Simulation summary

At the GGA-PBEsol level, FeCr₃ (space group Cmcm) (biaxially strained by -2.4% in the (001) plane, cell otherwise fixed) shows a total magnetic moment per atom of 0.39 μB per atom.
At the MVS level, OsCoBa₂O₆ (space group I4/mmm) (remark: not the ground state; doubtful) shows a total magnetic moment per atom of 0.10 μB per atom.
According to GGA-PBEsol, Co2FeSi (space group Fm-3m) has a total magnetic moment per atom of 1.29 μB per atom. As measured, it has a saturation moment per atom of 1.5 μB (L2_1 Heusler).
According to PBEsol+SOC, Pt₇Cr (space group Fm3̄m) has a total magnetic moment per atom of 0.41 μB per atom.
According to Hartree-Fock, orthorhombic perovskite VScO₃ (+0.5% uniaxial strain parallel to [010]) has a total magnetic moment per atom of 0.40 μB per atom.
According to r²SCAN, AlCrF₆ (space group Fm3̄m) has a total magnetic moment per atom of 0.38 μB per atom.
According to MS0, In₃Pu (space group P4/mmm) (remark: not the ground state) has a total magnetic moment per atom of 0.00 μB per atom.
At the r2SCAN+rVV10 level, MnTa₂S₂Se₄ (space group P3m1) (AFM stacking of FM (101̄0) layers) shows a total magnetic moment per atom of 0.00 μB per atom.
According to r²SCAN, Co₂FeB (space group Pnma) (+2.4% equibiaxial strain in (010)) has a total magnetic moment per atom of 1.41 μB per atom.
According to r²SCAN, Ag₃Co₄ (space group R3̄m) (-0.75% uniaxial strain parallel to [112̄0]) has a total magnetic moment per atom of 1.06 μB per atom.
At the r2SCAN+SOC level, Ce2Li2O2TeS (space group Imma) shows a total magnetic moment per atom of 0.24 μB per atom.
According to MS-B86bl, ZrTiVTe6 (space group Cm) (remark: not the ground state) has a total magnetic moment per atom of 0.20 μB per atom.
According to GGA-PBEsol, Ni₄Co₅ (space group I4/mmm) ([001]–[110] shear strain: +0.75%) has a total magnetic moment per atom of 1.17 μB per atom.
According to optPBE-vdW, FeRe₃Hf₂ (space group R3̄m) has a total magnetic moment per atom of 0.37 μB per atom.
According to HSE, GdAuOS (space group Cmme) has a total magnetic moment per atom of 1.75 μB per atom.
At the rev-vdW-DF2 level, ordered CrTeBr₀.₅I₀.₅ (space group Pmm2) (AFM stacking of FM (010) layers) shows a total magnetic moment per atom of 0.01 μB per atom.
At the r²SCAN level, Cu₂Cr₄CN (space group Pmm2) ([001] axis strained by +1.5%, remaining dimensions unchanged) (remark: doubtful) shows a total magnetic moment per atom of 0.60 μB per atom.
According to LMBJ, FeCuBi2O6 (space group R3) (remark: not the ground state) has a total magnetic moment per atom of 0.30 μB per atom.
According to r2SCAN+rVV10, Ni₂Au₃Ca (space group P6/mmm) (at the lattice parameters of BaAu₃Ni₂) has a total magnetic moment per atom of 0.09 μB per atom.
According to vdW-DF2, Fe₆Co (space group R3̄m) (at the lattice parameters of CoCu₆) has a total magnetic moment per atom of 1.26 μB per atom.
According to GGA-PBEsol, Ni₃O (space group P6₃22) has a total magnetic moment per atom of 0.23 μB per atom.
According to GGA-PBEsol, Fe2Co5 (space group Immm) has a total magnetic moment per atom of 1.84 μB per atom.
According to r2SCAN+D3(BJ), C6H16CoN10O8 (space group P-1) (+3.6% biaxial strain in the (001) plane, other dimensions held) has a total magnetic moment per atom of 0.07 μB per atom.
At the SCAN level, Mn₂BaF₆ (space group P3̄1m) shows a total magnetic moment per atom of 1.11 μB per atom.
According to r²SCAN, MnPt7Si2 (space group I4/mmm) (-1% uniaxial strain along [001]) has a total magnetic moment per atom of 0.45 μB per atom.
According to r²SCAN, Mn₄YBaP₄ (space group P4/mmm) (at 6 gigapascals) has a total magnetic moment per atom of 0.77 μB per atom.
At the WC level, D019 GaFe₃ (parallel spins) shows a total magnetic moment per atom of 1.63 μB per atom.
At the GGA-PBEsol level, Ru₅AgCo₄ (space group P4/mmm) (remark: doubtful) shows a total magnetic moment per atom of 0.39 μB per atom.
According to GGA-PBEsol, NbTa3Co7Cu (space group P3m1) (+4.5% shear strain between [1-100] and [0001]) has a total magnetic moment per atom of 0.18 μB per atom.
At the r²SCAN level, CrBi4Te7 (space group C2/m) (+1.6% biaxial strain in the (010) plane) shows a total magnetic moment per atom of 0.33 μB per atom.
According to MS0, iron digermanide (FeGe₂) (space group P4/mmm) (FM spin arrangement) has a total magnetic moment per atom of 0.60 μB per atom.
According to r²SCAN, Al₇Cu₂Co₅ (space group Cmmm) has a total magnetic moment per atom of 0.22 μB per atom.